SrIrGaO6 (P312), (11-20) surface, 10.3 Å film | DFT (PBEsol) | surface energy 0.75 J/m2
Al₂In (P3̄m1, no. 164), Ge(Al) center, substitution level 1/18 | AM05 (remark: doubtful: it includes the strain energy of another functional's geometry) | substitution energy 0.11 eV
Y₂TeSe (P4mm, no. 99), Br(Te) center, substitution level 1/8 | r2SCAN+SOC (remark: doubtful: it includes the strain energy of another functional's geometry) | substitution energy 0.47 eV
CdZn3S4 (Cm), (010) surface, 3.9 Å film | DFT (r2SCAN) | surface energy 0.38 J/m2
TaRh2, (001) film, about 12 Å thick, with Co for the outermost Rh | hybrid DFT (HSE06) | computed band gap 0.00 eV
Rh₂Mo(001) surface (Pnma, no. 62), 16.4 Å thick film | BEEF-vdW | density of states within about 0.2 eV of the Fermi level 0.743 states/eV per atom
Al₂PSb(110) surface (I4̄2d, no. 122), 4.1 Å thick film | DFT (PBEsol) | ionization energy 5.57 eV
BN (P-6m2), neutral N vacancy (site 1 of 2), 48-atom cell, B-rich | PET-OMat-S (machine-learned potential) (remark: doubtful: it includes the strain energy of another functional's geometry) | defect formation energy 4.43 eV
InTeS₂(101̄0) surface (R3̄m, no. 166), 5.4 Å thick film | optB86b-vdW | computed band gap 0.00 eV
Ni₅Co(112̄0) surface (P6̄m2, no. 187), 7.3 Å thick film | hybrid DFT (HSE06) (remark: doubtful: the run may have ended in a false, metastable or unconverged electronic or spin state) | net moment 1.04 μB/atom
RuTa₅(100) surface (C2/m, no. 12), 9.7 Å thick film | optB86b-vdW | density of states within about 0.2 eV of the Fermi level 1.033 states/eV per atom
K3Ag3As2 (R-3m) | DFT (r2SCAN) | elastic constant C33 49.74 GPa | elastic constant C44 13.23 GPa | Poisson's ratio (Hill average) 0.303 | longitudinal speed of sound in a polycrystal 3.106 km/s | transverse speed of sound in a polycrystal 1.651 km/s | elastic Debye temperature 181.6 K
Ga₂Zn₂Sc(100) surface (I4/mmm, no. 139), 7.8 Å thick film | DFT (r2SCAN) (remark: doubtful) | density of states within about 0.2 eV of the Fermi level 0.583 states/eV per atom
InMgPd₆ (Cmmm, no. 65) | DFT (r2SCAN) | bulk modulus 153 GPa
AlAu₂La₂(101) surface (P4/mbm, no. 127), 10.8 Å thick film | r2SCAN+D3(BJ)+SOC | work function 2.82 eV
Al₃InP₄(010) surface (Cm, no. 8), 3.9 Å thick film | mBEEF | electron affinity 3.70 eV